{"formula": "InSbTe3", "case": "sheet, two layers, turned 180°, Te over Sb", "xc": "PBE+D3(BJ)", "remark": "doubtful: the gap is so narrow that the bands may be crossed or inverted", "theoretical lowest direct band-gap energy E_dir [eV]": 0.545}
{"formula": "ScAlB2N4", "sg": "P3m1", "case": "1 + 1 superlattice", "xc": "PBEsol", "hole eff. mass (directional harmonic avg.) [m_e]": 0.790}
{"formula": "SrPbPI", "case": "two-dimensional (2D) nanosheet, two layers, parallel, Pb over I", "xc": "rev-vdW-DF2", "a [angstrom]": 4.288, "average nearest-neighbor distance ⟨d_NN⟩ [angstrom]": 2.996, "thickness d from the bottommost to the topmost atom [angstrom]": 14.53, "center-to-center interlayer distance [angstrom]": 9.257}
{"formula": "Sb3AlAs2P2", "sg": "Pm", "case": "2 + 2 superlattice", "xc": "MACE-MPA-0 (machine-learned potential)", "compression modulus [GPa]": 42}